Computed values

BaP15 in P-1 / r²SCAN+rVV10 / Ba-5d N(E_F) per eV per Ba atom 0.53 / P-3p N(E_F) per eV per P atom 0.21
Sr2MgSn in #225 / r2SCAN meta-GGA / Sr-4d N(E_F) per eV per Sr atom 0.39 / Sn-5s N(E_F) per eV per Sn atom 0.024 / Sn-5p N(E_F) per eV per Sn atom 0.071